First-principles data

r2SCAN meta-GGA gives BiCuO₂ (space group P2₁/m, #11) a heat of formation of -0.97 eV per atom.
r2SCAN meta-GGA predicts that O₆SrTa₂ (space group Pbam, #55) has a heat of formation of -3.27 eV per atom.